Compound  System  Theory  H...O separation between the hydrogen of the defect and the closest acceptor it points towards [angstrom]  N–H bond length at the defect [angstrom]
bixbyite Y2O3  H–N complex (H_i–N_O), q = 0, point group C1  RPBE at r2SCAN's lattice  2.161  1.038